DFT results

formula	space group	case	functional	remark	result
Mg4La2PdAu	Amm2	Cu substituting for Au, 1 in 4	HISS	-	DOS within ~0.4 eV of EF 0.469 states/eV per atom
LiIrSn₄	Fmmm	lithium-site gold (AuLi), substituted fraction x = 1/4	HSE06	-	DOS within ~0.4 eV of EF 0.197 states/eV per atom
cubic perovskite BaMoO₃	Pm3̄m	barium-site cerium (CeBa), 12.5% Ce doping	HSE06	-	DOS within ~0.4 eV of EF 0.348 states/eV per atom
Nb₃Si₂	P4/mbm	silicon-site germanium (GeSi), substituted fraction x = 1/12	PBEsol	-	DOS within ~0.4 eV of EF 0.593 states/eV per atom
Zn₇Al	C2/m	neutral vacant aluminum site (VAl), 32-atom simulation cell	r2SCAN+D3(BJ)	-	DOS within ~0.4 eV of EF 0.292 states/eV per atom
ordered W₀.₃₇₅Mo₀.₆₂₅	P4mm	neutral tungsten-on-molybdenum antisite defect (WMo) (site 1 of 4), 32-atom simulation cell	optPBE-vdW	-	DOS within ~0.4 eV of EF 0.623 states/eV per atom
Pd₃Se₄	R3̄m	-	TM	-	DOS within ~0.4 eV of EF 0.393 states/eV per atom
Pd₂O₃	Cmmm	-	r2SCAN+rVV10	-	DOS within ~0.4 eV of EF 0.335 states/eV per atom
TiNiSi₄	C2/m	neutral vacant nickel site (VNi), 36-atom simulation cell	r2SCAN	-	DOS within ~0.4 eV of EF 0.341 states/eV per atom
Sn₃Ge₉Si₂	P1	-	PBEsol	-	DOS within ~0.4 eV of EF 0.064 states/eV per atom
Y2Pt2Bi	P4/mbm	Hf substituting for Y, 1 in 12	LDA	doubtful	DOS within ~0.4 eV of EF 0.433 states/eV per atom
Sc₈SnSb₅	I4̄	neutral tin-on-antimony antisite defect (SnSb) (site 2 of 2), 28-atom simulation cell	PBEsol	-	DOS within ~0.4 eV of EF 0.897 states/eV per atom
Sc₃Pd₂In₃	P6̄2m	neutral indium-on-scandium antisite defect (InSc), 24-atom simulation cell	HSE06	-	DOS within ~0.4 eV of EF 0.453 states/eV per atom
Ba₂SrInO	P4/mmm	barium-site yttrium (YBa), substituted fraction x = 1/12	r2SCAN	-	DOS within ~0.4 eV of EF 0.586 states/eV per atom
Ti5Te8	C2/m	-	HSE06	-	DOS within ~0.4 eV of EF 0.505 states/eV per atom
rhombohedral LaCuO₃	-	-	r2SCAN+SOC	-	DOS within ~0.4 eV of EF 0.239 states/eV per atom
LaFePtB₂	F222	-	r2SCAN+rVV10	doubtful: the average over energy may be far from the value at the Fermi level itself, and can even change the other way	DOS within ~0.4 eV of EF 0.432 states/eV per atom
YCu₃Al₂	Cmcm	neutral copper-on-aluminum antisite defect (CuAl), 24-atom simulation cell	r2SCAN	-	DOS within ~0.4 eV of EF 0.424 states/eV per atom
Zr₂Ru₁₂Si₇	P6̄	zirconium-site sodium (NaZr) (18-fold site), substituted fraction x = 1/4	PBEsol	-	DOS within ~0.4 eV of EF 0.843 states/eV per atom
MoCoGa	I4mm	neutral Ga vacancy, 27-atom cell	HISS	-	DOS within ~0.4 eV of EF 0.297 states/eV per atom; spin polarization P close to the Fermi level -23.51 %; maximum local spin moment 1.859 Bohr magnetons
Co2AgAl2	R3m	neutral Co vacancy (next to 6 Al and 6 Co), 35-atom cell	r2SCAN	-	DOS within ~0.4 eV of EF 0.533 states/eV per atom; spin polarization P close to the Fermi level -35.84 %; total spin magnetic moment of the cell 16.66 Bohr magnetons; maximum local spin moment 1.669 Bohr magnetons
BaPtGaSn₂	I4mm	barium-site potassium (KBa), substituted fraction x = 1/5	LDA+U	-	DOS within ~0.4 eV of EF 0.398 states/eV per atom
NbVC	P3m1	-	HSE06	-	DOS within ~0.4 eV of EF 0.335 states/eV per atom
Hf₂Zr₅NbN₈	P2/m	neutral zirconium-on-hafnium antisite defect (ZrHf), 32-atom simulation cell	PBEsol	-	DOS within ~0.4 eV of EF 0.325 states/eV per atom
A15 V₃Pt	Pm3̄n	-	HSE06	-	DOS within ~0.4 eV of EF 0.799 states/eV per atom
Nb₄O₅	P4₂/nmc	oxygen-site nitrogen (NO) (site 1 of 2), 10% N doping	HSE06	-	DOS within ~0.4 eV of EF 0.242 states/eV per atom
ZrSc₇Pt₄Zn₂	C2/m	near pair	HSE06	-	DOS within ~0.4 eV of EF 0.498 states/eV per atom; defect pairing energy (negative when pairing is favourable) 0.000 eV
Pt₃NiCu₄	Amm2	neutral vacant platinum site (VPt) (next to 5 Cu, 1 Ni and 6 Pt), 32-atom simulation cell	r2SCAN+rVV10	-	DOS within ~0.4 eV of EF 0.757 states/eV per atom; spin polarization P close to the Fermi level -30.27 %; total spin magnetic moment of the cell 3.5 Bohr magnetons; maximum local spin moment 0.769 Bohr magnetons
rock-salt TaC	Fm3̄m	tantalum-site aluminum (AlTa), 3.7% Al doping	TM	-	DOS within ~0.4 eV of EF 0.294 states/eV per atom
La₂Cr₂CSi₂	I4/mmm	neutral vacant lanthanum site (VLa), 35-atom simulation cell	vdW-DF2	-	DOS within ~0.4 eV of EF 0.820 states/eV per atom
Ca2MnGaO5	Cm	N substituting for O (next to 1 Ga), 1 in 20	PBEsol	-	DOS within ~0.4 eV of EF 0.091 states/eV per atom; spin polarization P close to the Fermi level 75.05 %; total spin magnetic moment of the cell 14.98 Bohr magnetons; maximum local spin moment 3.238 Bohr magnetons
V₅B₂P	I4/mcm	neutral vanadium-on-phosphorus antisite defect, 32-atom simulation cell	r2SCAN	-	DOS within ~0.4 eV of EF 0.453 states/eV per atom